First-principles data

formula & symmetry & case & functional & electron affinity [eV] & experimental value \\
\hline
α-Ga2O3 & R-3c & (0001) surface, 9.1 Å film & PBE & 4.19 & Ga2O3 (C2/m): electron affinity 4 eV \\